Computed values

[LAK on r2SCAN geometries] low-density amorphous structure of InGaZnO4 at 5.53 grams per cubic centimetre, O atom (neighbours Zn at 1.95 Å (which has 4 O), In at 2.08 Å (5 O), In at 2.08 Å (5 O); 3.44 Å from the defect) at an O vacancy with one H 3.2 Å away (charge 0; as H on metal; the missing O was bonded to 3 In and 1 Ga; the metals nearest to the vacant site are In at 1.9 Å, Zn at 2.1 Å, In at 2.3 Å, Ga at 3.0 Å and Ga at 3.5 Å) (remark: not checked against measurements; a learned potential made the glass; this form is never the stable one in HSE06): ¹⁷O isotropic hfcc = -51.5 MHz, smallest-magnitude ¹⁷O A-tensor principal component = -41.5 MHz, ¹⁷O hyperfine coupling Ayy (intermediate-magnitude principal value) = -42.0 MHz, principal ¹⁷O hyperfine coupling constant of largest magnitude = -71.1 MHz